Simulation summary

| formula | system | theory | remark | C_Q (e²qQ/h) of ¹⁷O [MHz] | EFG asymmetry parameter η |
|---|---|---|---|---|---|
| amorphous InGaZnO₄ with a low mass density of 5.53 g cm⁻³ | O atom (bonded to 3 Ga; 2.76 Å from the defect) at an O vacancy holding one H (charge -1; as H on metal; the missing O was bonded to 1 In, 1 Ga and 2 Zn; nearest metals Zn at 1.9 Å, Ga at 1.9 Å, In at 2.3 Å, Zn at 2.4 Å and Ga at 3.5 Å) | r2SCAN | such values missed their lab check; a learned potential made the glass; it may ionize in a larger cell; metals trap two of the electrons, and in HSE06 such forms are almost never as stable as charge +1 | 5.42 | 0.42 |